Computed values

Compound, System, Functional, Remark, Result
Si(100)(2×1) with two H atoms per dimer (one on each Si), "etch step (*Si)2(*SiH)SiH + HCl(g) → (*Si)(*SiH)SiHCl + *SiH (HCl breaking the Si-Si back bond; biaxially strained by -2%), simulation box with 1.14 nm² in-plane area", r2SCAN+rVV10, -, zero-point correction to the adsorption energy before reaction 0.03 eV; zero-point correction to the reaction energy (from the separated reactants to the product) 0.07 eV
amorphous Al2O3 surface with an OH density of 7.2 nm⁻², "etch step *Al + *OH + HCl(g) → *Al-Cl + H2O(g) (HCl turning OH into H2O), periodic surface cell, 1.11 nm² in area", r2SCAN+rVV10, "one patch of a glass that a learned potential made; other bonds change too; the surface is metastable, as it has a lower form", zero-point correction to the adsorption energy before reaction 0.07 eV
otherwise H-covered (11-20) surface of 4H-SiC, "reaction BH3(g) → BH2* + H* (dissociative adsorption; BH2 goes to the C atom and H to the Si atom) at two bonded surface atoms (bare Si and bare C), slab model with a 1.07 nm² lateral cell", r2SCAN+rVV10, the adsorbed state is at another site, zero-point correction to the adsorption energy before reaction 0.14 eV
otherwise hydrogen-covered silicon (110) surface, "reaction B2H6(g) → BH3* + BH3(g) (dissociative adsorption) at two bonded surface atoms (bare Ge and bare Ge), slab model with a 1.25 nm² lateral cell", r2SCAN+rVV10, -, zero-point correction to the adsorption energy before reaction 0.03 eV; zero-point correction to the reaction energy (from the separated reactants to the separated products) -0.20 eV
"hydroxylated α-cristobalite SiO2(101) (single silanols, 4.9 OH/nm²)", "reaction O-Si(OEt)3* + H → O-Si(OEt)2(OCHMe)* + H2 (hydrogen abstraction by a radical; following O-H* + Si(OEt)4 → O-Si(OEt)3* + EtOH; the grafted Si is bonded to one O of the surface), simulation box cross-sectional area: 1.63 nm2", r2SCAN+rVV10, no other adsorption site was searched, zero-point correction to the adsorption energy before reaction -0.01 eV
amorphous Ta2O5 surface with an OH density of 4.7 nm⁻², "reaction O-H* + AlMe2(OiPr) → O-AlMe(OiPr)* + CH4 (first ligand exchange), slab model with a 1.27 nm² lateral cell", r2SCAN+rVV10, one patch of a glass that a learned potential made, zero-point correction to the adsorption energy before reaction 0.02 eV; zero-point correction to the reaction energy (from the separated reactants to the separated products) 0.00 eV
am-HfO2 with 6.7 F per nm² of surface, "etch step HCl(g) → Cl (on 1 Hf) + H (on 1 O) (HCl splitting its H-Cl bond, starting over Hf and O), periodic surface cell, 1.19 nm² in area", r2SCAN+rVV10, "one patch of a glass that a learned potential made; the surface is metastable, as it has a lower form", zero-point correction to the adsorption energy before reaction 0.05 eV; zero-point correction to the reaction energy (from the separated reactants to the product) 0.14 eV
"Si(001) 2×1 surface, H-terminated away from the reaction site, with one Ga atom immediately beneath the site", "reaction B2H6(g) → BH3* + BH3(g) (dissociative adsorption) at the two atoms of one dimer (bare Si and bare Si), slab model with a 2.36 nm² lateral cell", r2SCAN+rVV10, -, zero-point correction to the adsorption energy before reaction 0.02 eV; zero-point correction to the reaction energy (from the separated reactants to the separated products) -0.25 eV
"fluorinated (010)-oriented beta-phase Ga2O3, fluorine areal density 11.6×10¹⁴ cm⁻²", "ligand transfer F* + Al(CH3)3 → CH3* + AlF(CH3)2, which hands CH3 to a top Ga atom (originally bonded to 3 F and 2 O; already with 1 CH3 in place of as many F), periodic surface cell, 1.37 nm² in area", r2SCAN+rVV10, "a ligand has nearly transferred in the adsorbed state; the surface is metastable, as it has a lower form", zero-point correction to the adsorption energy before reaction 0.06 eV
"fluorinated anatase TiO2(001), with 4.7 terminal F per nm²", "etch step HBr(g) → Br (on 1 Ti) + H (on 1 O) (HBr splitting its H-Br bond, starting over Ti and O), periodic surface cell, 1.28 nm² in area", r2SCAN+rVV10, -, zero-point correction to the adsorption energy before reaction 0.03 eV; zero-point correction to the reaction energy (from the separated reactants to the product) 0.12 eV
otherwise chlorine-covered germanium (001)-(2×1) surface, "reaction B2H6(g) → BH3* + BH3(g) (dissociative adsorption) at the two atoms of one dimer (bare Ge and bare Ge), slab model with a 2.56 nm² lateral cell", r2SCAN+rVV10, -, zero-point correction to the adsorption energy before reaction 0.02 eV; zero-point correction to the reaction energy (from the separated reactants to the separated products) -0.20 eV